Calculated properties

Within PBEsol on HSE06 geometries, an Os$_\text{Ti}$ center in rutile (TiO$_{2}$) (charge +2, spin 1, about C2h symmetry, nucleus: Ti with 6 O at 1.84 to 2.09 Å, 3.05 Å from the atom with the most spin, mean of 2 alike) (remark: not checked against measurements) is found to have a quadrupole coupling eQVzz/h of ⁴⁷Ti of -12.3 MHz.
A Ga atom (neighbours O at 1.83, 1.86 and 1.91 Å; H at 1.53 Å; nearest metal In at 3.01 Å; 1.53 Å from the defect) at an O vacancy holding two H (charge 0; as two H on metals; the missing O was bonded to 2 In and 2 Ga; nearest metals In at 1.9 Å, Ga at 2.1 Å, In at 2.1 Å, Ga at 2.9 Å and Ga at 3.4 Å) in amorphous In-Ga oxide (In:Ga = 2:1) was studied in r2SCAN (remark: not checked against measurements; a learned potential made the glass; includes a lasting rearrangement of the glass; with the core hole its sign may differ), where its initial-state Ga 1s binding-energy shift (relative to its element's mean in the defect-free film) equals -0.22 eV and its initial-state Ga 1s binding-energy shift (relative to the same atom without the defect) equals -0.18 eV.
The H$_\text{i}$–Si$_\text{Hf}$ center in m-HfO$_{2}$ (μ$_{tot}$(q = +1) = 0 μB, μ$_{tot}$(q = 0) = 1 μB) was studied in HSE06 (remark: one charge is never the lowest (negative U); one vibration describes it poorly; the host also self-traps holes; from an extrapolated curve; such barriers missed their lab check, and real ones can be far lower), where its Marcus capture barrier (hole capture at charge 0) equals 0.35 eV.
Within PBEsol, the band of the wag of GeH2 bonded to two Ge (one mode per cell) at the reacting site after the step Ge2H6(g) → Ge2H5* + H* (at the two atoms of one dimer (bare Si and bare Ge)) on bare silicon (001) surface with a 2×1 reconstruction (lateral cell size 2.4 nm²) (remark: not checked against measurements; the product may have lower forms) is found to have an infrared intensity (per cell, field normal to the surface) of 4.0 km/mol.
Within r²SCAN+rVV10//rev-vdW-DF2, Mo((CH$_{3}$)$_{3}$CN)2(N(CH$_{3}$)$_{2}$)2* → Mo((CH$_{3}$)$_{3}$CN)2(CH$_{3}$NCH$_{2}$)(N(CH$_{3}$)$_{2}$)* + H* on Mo(110) at an Zn precoverage of 14.3 nm⁻² (simulation cell of 1.75 nm² in the surface plane) (remark: the same calculation in rev-vdW-DF2 missed its lab check on clean surfaces' barriers) is found to have an activation barrier from the adsorbed reactant of 1.68 eV and an energy of the transition state relative to the gas-phase reactant of -0.06 eV.
Within r²SCAN+rVV10, a surface Ru atom (bonded to 9 Ru, and to Cl of the adsorbate; 1.2 Å below the adsorbate-free surface's top heavy atom) beside intact adsorbed SiMeCl3 on Ru(0001)-(2×2) with 0.25 ML of O in hcp sites (surface coverage 0.99 nm⁻²) (remark: at best metastable, as a reacted form is lower) is found to have a shortest bond length Ru-Ru of 2.58 Å, a longest bond length Ru-Ru of 2.72 Å and a bond length Ru-Cl (to the adsorbate) of 2.60 Å.
The recoil ejection of ZnBr from the surface of restructured form of amorphous InGaZnO$_{4}$ with OH, subsequently with OH swapped for Br at 6.9/nm² (kick along the outward normal to the group ZnBr as a whole with ligands that it shared with its neighbours, which has 2 Zn-O, 1 Zn-Br, 1 Br-In and 1 Br-Zn bonds to the surface and whose Zn lies 1.66 Å below the highest atom, 1.16 nm² cell at 0 K, one trajectory after a recoil of 4.775 eV, the departing fragment being the kicked atoms with any ligands that hung on them, less any that have broken away) was studied in r²SCAN molecular dynamics (remark: may be off, as the trajectory didn't conserve energy well; a learned potential made the glass), where its magnetic moment within the departing fragment's atomic spheres (at 218.04 fs) equals 0.00 μB, its magnetic moment within the departing fragment's atomic spheres (at 269.03 fs) equals 0.00 μB, its magnetic moment within the departing fragment's atomic spheres (at 326.03 fs) equals 0.00 μB, its magnetic moment within the departing fragment's atomic spheres (at 371.03 fs) equals 0.00 μB, its magnetic moment within the departing fragment's atomic spheres (at 449.03 fs) equals 0.00 μB and its magnetic moment within the departing fragment's atomic spheres (at 524.03 fs) equals 0.00 μB.
Within PW6B95-D3(BJ)//ωB97X-D3(BJ), the gas-phase reaction Ru(acac)2(CO)2 + C6H5OH → Ru(OC6H5)(acac)(CO)2 + Hacac (second reactant: a molecular model of a phenolic hydroxyl; surface modeled: an oxidised carbon mask, or a resist; Hacac: acetylacetone (enol), acac: acetylacetonate) (remark: not checked against measurements; the new group bends back onto the metal, which a surface may not allow) is found to have a reaction enthalpy at 298 K of 108.7 kJ/mol.
Within harmonic transition-state theory on rev-vdW-DF2, COOH* → CO$_{2}$* + H* on Al/Cu-terminated θ-CuAl$_{2}$(101) (remark: this method missed its lab check on barriers) is found to have a log10 of the forward rate constant in s⁻¹ (200 °C) of 5.5, a log10 of the forward rate constant in s⁻¹ (300 °C) of 6.8, a log10 of the forward rate constant in s⁻¹ (400 °C) of 7.8 and a log10 of the backward rate constant in s⁻¹ (300 °C, per site at unit coverages) of 3.2.
Within PBEsol ΔSCF on r²SCAN geometries, an Al atom (bonded to 7 Ti at 2.72 to 2.90 Å, 1 Al at 2.74 Å and 1 Hf at 3.35 Å; bonded to the added Al; in the electrode's outer plane) at Al on Ti's site (in the electrode's outer plane) in a stack of Ti$_{3}$AlC(001)/m-HfO$_{2}$(001)/Ti$_{3}$AlC(001) MIM structure (remark: atoms' shifts narrowly missed their lab check; one small model of the interface; the stack's own moments are left out) is found to have a core-level Al 2p binding energy (from the Fermi level, calibrated to one measured line) of 72.13 eV.
An In atom (with a share of the trapped electrons; neighbours O at 2.09, 2.14, 2.16 and 2.33 Å; nearest metal In at 2.95 Å; 2.38 Å from the defect) at an O vacancy holding one H (charge -1; as H on metal; the missing O was bonded to 3 In; nearest metals In at 1.8 Å, In at 2.1 Å, In at 2.4 Å, In at 3.4 Å and In at 3.6 Å) in amorphous In-Zn-O with In:Zn = 5:1 was studied in HSE06 ΔSCF on r²SCAN geometries (remark: not checked against measurements; a learned potential made the glass; it may ionize in a larger cell; metals trap two of the electrons, and in HSE06 such forms are almost never as stable as charge +1; without the cell's charged background, about 0.2 eV higher per unit of positive charge), where its core-level In 3d binding-energy shift (relative to its element's mean in the defect-free film) equals -0.06 eV.
Within rev-vdW-DF2, the band of the symmetric In-O stretch of OH bonded to In (mixed with the bend of OH bonded to In and Si; one mode per cell) at the reacting site before the step In-O-H* + HfCl4 → In-O-HfCl3* + HCl (earlier: InMe3 binds at O-H and loses Me as CH4, then H2O replaces the grafted group's Me with OH, releasing CH4 (twice)) on α-cristobalite SiO2(101) with 4.9 single silanols per nm² (1.6 nm² cell) (remark: such values missed their lab check in r2SCAN+rVV10; less sure, as it couples to atoms that were held) is found to have a harmonic wavenumber of 527 cm-1.
Within PBEsol, perovskite-phase KNbO$_{3}$ (-2% biaxially strained (110) film, Amm2 structure, pseudocubic axes ordered a ≤ b, single domain, 0 K, at fixed strain) (remark: the same calculation in r2SCAN+rVV10 missed its lab check; the cell is polar, so this may be a frozen ferroelectric's response) is found to have a lowest principal static permittivity of 28.7, a middle principal static permittivity of 35.8 and a highest principal static permittivity of 175.
interstitial oxygen near the interface between amorphous Al$_{2}$O$_{3}$ and the underlying amorphous In$_{3}$GaZn$_{2}$O$_{8}$ (2.6 Å past interface 2 into the amorphous In$_{3}$GaZn$_{2}$O$_{8}$, for q = +1 bound to 1 O + 1 Zn, for q = -2 bound to 1 Ga + 1 In + 1 Zn) was studied in TASK (remark: one site in one model; its depth differs with its charge; the same calculation in HSE06 missed its lab check), where its effective correlation energy U (charge -1) equals 0.00 eV.
gaseous PEt (name: ethylphosphorus) was studied in G0W0@ωB97X-D3(BJ)//ωB97X-D3(BJ) (remark: not checked against measurements), where its binding energy of occupied level 7 (counted from the highest, with levels of like energy grouped) equals 14.9 eV, its binding energy of occupied level 8 (counted from the highest, with levels of like energy grouped) equals 15.9 eV, its binding energy of occupied level 9 (counted from the highest, with levels of like energy grouped) equals 16.8 eV, its binding energy of occupied level 10 (counted from the highest, with levels of like energy grouped) equals 18.2 eV, its binding energy of occupied level 11 (counted from the highest, with levels of like energy grouped) equals 21.1 eV and its binding energy of occupied level 12 (counted from the highest, with levels of like energy grouped) equals 21.3 eV.
A H$_\text{i}$ center in MgZnSe$_{2}$ (No. 115) (ordered phase of the alloy) was studied in r²SCAN+rVV10, where its Bader charge of the H atom (defect charge +1) equals -0.09 e and its Bader charge of the H atom (defect charge -1) equals -0.67 e.
Within RPBE//rev-vdW-DF2, SiH$_{3}$N(CH$_{3}$)$_{2}$ on the Si-terminated TiSi$_{2}$(111) slab (Strukturbericht C54, initial Br adatom density 8.8 per nm²) (simulation cell of 1.36 nm² in the surface plane) (remark: the same calculation in rev-vdW-DF2 missed its lab check on clean surfaces; the surface itself rearranges; an adsorbed state may be short-lived; it may split as it lands; the layer has a lower arrangement that the search missed; may include a further rebuilding of the surface; the layer is metastable) is found to have an adsorption energy (negative if bound) of 0.21 eV.
Within harmonic transition-state theory on rev-vdW-DF2, formation of adsorbed HCl from RuCl* and H*, leaving Ru*, on Al/Ru-terminated RuAl(110) (remark: this method missed its lab check on barriers; the path's real top is probably higher; probably too high; only an estimate, as no saddle converged) is found to have a log10 of the forward rate constant in s⁻¹ (200 °C, per site at unit coverages) of -11.0, a log10 of the forward rate constant in s⁻¹ (300 °C, per site at unit coverages) of -6.5, a log10 of the forward rate constant in s⁻¹ (400 °C, per site at unit coverages) of -3.3 and a log10 of the backward rate constant in s⁻¹ (300 °C, per site at unit coverages) of 9.8.
the vapor-phase conversion of NbI$_{5}$ to Nb(N(CH$_{3}$)$_{2}$)I4 by protonolysis with HN(CH$_{3}$)$_{2}$ (byproduct HI) was studied in transition-state theory with Eckart tunneling on PBE0-D3(BJ)//ωB97X-D3(BJ) (remark: the same calculation in ωB97M-V missed its lab check on rates; one step's saddle wasn't found in DFT), where its log10 of the rate constant in cm³ molecule⁻¹ s⁻¹ (100 °C, high-pressure limit) equals -15.7, its log10 of the rate constant in cm³ molecule⁻¹ s⁻¹ (200 °C, high-pressure limit) equals -15.5, its log10 of the rate constant in cm³ molecule⁻¹ s⁻¹ (300 °C, high-pressure limit) equals -15.3 and its log10 of the rate constant in cm³ molecule⁻¹ s⁻¹ (400 °C, high-pressure limit) equals -15.1.
Within PW6B95-D3(BJ)//ωB97X-D3(BJ), the gas-phase reaction RuO(OH)$_{2}$F$_{2}$ + H$_{2}$O → RuO(OH)$_{3}$F + HF (remark: the same calculation in ωB97M-V missed its lab check on activation energies) is found to have an activation enthalpy at 298 K (from separated reactants, singlet path) of 21.5 kJ/mol.
Within HSE06, Fe on Si's site in 3C-SiC (F-43m) (3C polytype, charge 0, spin 2, about C3v symmetry, nucleus: C with 4 Si at 1.88 to 1.89 Å, 4.76 Å from the atom with the most spin, mean of 6 alike) (remark: may be spin-contaminated) is found to have an isotropic ¹³C hyperfine coupling a of 2.59 MHz, an axial ¹³C hyperfine coupling b (A∥ = a + 2b) of 0.53 MHz, a net spin on the atom (in its Voronoi cell) of 0.015 electrons, a net s spin on the atom (in its PAW sphere) of 0.002 electrons and a net p spin on the atom (in its PAW sphere) of 0.008 electrons.
Within r²SCAN+rVV10, the band of the antisymmetric C-H stretch of CH3 bonded to N (the higher in wavenumber of 2 such; 2 modes per cell) at the reacting site after the step SiMe3(NMe2) → SiMe3* + NMe2* on pristine β-Ga$_{2}$O$_{3}$(010) (lateral cell size 1.4 nm²) (remark: the product may have lower forms) is found to have a mean length of the stretching bonds of 1.089 Å and a Cartesian force constant between the bond's two atoms (along the bond) of 31.0 eV/Å².
A Ga atom (bonded to 4 O at 1.83 to 1.92 Å) in amorphous Ga-Zn oxide (Ga:Zn = 1:2) (defect-free, quenched sample 7) was studied in r2SCAN (remark: such values missed their lab check; a learned potential made the glass), where its quadrupole coupling C_Q of ⁷¹Ga equals 16.1 MHz and its field-gradient asymmetry η equals 0.54.
Within r2SCAN, the Mo$_\text{W}$–Cl$_\text{S}$ center in tungstenite (WS$_{2}$) (No. 194) (2H polytype, at the measured lattice, charge +1, atom: Cl with 1 Mo at 2.46 Å, 2 W at 2.46 Å and 7 S at 3.16 to 3.18 Å, part of the defect) is found to have a Bader charge of Cl (ground state) of -0.50 e.
An O atom (bonded to 1 In and 3 Zn; 2.62 Å from the defect) (the higher in shift of 2 such) at an O vacancy with one H 2.7 Å away (charge -1; as H on metal; the missing O was bonded to 4 Zn; the metals nearest to the vacant site are Zn at 1.6 Å, Zn at 1.7 Å, Zn at 1.7 Å, Zn at 2.8 Å and Zn at 3.1 Å) in amorphous In-Zn-O with In:Zn = 1:5 was studied in r2SCAN (remark: not checked against measurements; a learned potential made the glass; metals trap two of the electrons, and in HSE06 such forms are almost never as stable as charge +1; without the cell's charged background, about 0.2 eV higher per unit of positive charge; with the core hole its sign may differ), where its initial-state O 1s binding-energy shift (relative to its element's mean in the defect-free film) equals -0.10 eV and its initial-state O 1s binding-energy shift (relative to the same atom without the defect) equals -0.49 eV.
Within r²SCAN+rVV10, the short-circuited Ru(0001)/Pca2_1-ZrO$_{2}$(111)/Ru(0001) heterostructure (6 cation planes thick, hcp Ru strained to fit the film, abrupt single-domain model, polarization counted from cubic fluorite, polarized from bottom to top, with one O vacancy just under cation plane 6 from the bottom (by its place in the cubic fluorite), on a site that is fourfold in the bulk, one per 46 Å², neutral cell, planes counted from the interface that the polarization points away from) (remark: not checked against measurements) is found to have an out-of-plane polar cation-anion offset in cation plane 1 of 0.14 Å, an out-of-plane polar cation-anion offset in cation plane 2 of 0.16 Å, an out-of-plane polar cation-anion offset in cation plane 3 of 0.15 Å, an out-of-plane polar cation-anion offset in cation plane 4 of 0.15 Å, an out-of-plane polar cation-anion offset in cation plane 5 of 0.13 Å and an out-of-plane polar cation-anion offset in cation plane 6 of 0.40 Å.
A W$_\text{Ti}$ center in tetragonal SrTiO$_{3}$ (No. 140) (μ$_{tot}$(q = +2) = 0 μB, μ$_{tot}$(q = +1) = 1 μB) was studied in DD-r²SCAN (remark: depends on the cell's size; may include a distortion of the host itself), where its transition level above valence band (+2/+1) equals 3.46 eV and its transition level below conduction band (+2/+1) equals 0.29 eV.
Within HSE06 ΔSCF on r²SCAN geometries, F on S's site next to Ti on Mo's site in 2H-MoS2 (P63/mmc) (2H polytype, at the measured lattice, charge -1, atom: Ti with 1 F at 2.17 Å and 5 S at 2.39 to 2.40 Å, part of the defect) (remark: such values missed their lab check, which had only other elements) is found to have a core-level Ti 2p binding-energy shift (relative to Ti on Mo's site at charge -2) of 0.74 eV.
Within r²SCAN+rVV10, planar-constrained hexagonal h-GaN with 4.17% of the cations replaced by Sr and 4.17% by Zr (relaxed lattice parameters and positions (zero stress), one Ga$_{44}$Sr$_{2}$Zr$_{2}$N$_{48}$ SQS, no configurational averaging) is found to have a mean Bader charge of Ga of 1.69 e, a mean Bader charge of Sr of 1.41 e, a mean Bader charge of Zr of 2.35 e and a mean Bader charge of N of -1.70 e.
Within r²SCAN+rVV10, polar orthorhombic (Pca21) HfO2 with Sr on 6.25% of the cation sites and Mo on 6.25% of the cation sites (stress-free, one quasi-random Hf28Sr2Mo2O64 cell) (remark: not checked against measurements; uncertain, as one strain is very soft) is found to have a Hill bulk modulus of 193 GPa and a Hill shear modulus of 103 GPa.
Within r²SCAN+rVV10 on rev-vdW-DF2 geometries, an ordered monolayer of the carboxylic acid C7HF5O2 (R-COOH → RCOO* + ½ H2, R = pentafluorophenyl) on bare (111)-oriented aluminum surface (molecules packed at 3.63 per nm², 2 to a cell) (remark: not checked against measurements; a thicker slab binds a little more weakly) is found to have a reaction energy per molecule (from the uncoated surface and the gas, negative if favourable) of -2.35 eV.
A Ca$_\text{W}$ center in W (No. 223) (lowest-energy inequivalent site) was studied in RPBE on r²SCAN geometries (remark: not checked against measurements), where its solution energy (against bulk Ca) equals 3.86 eV.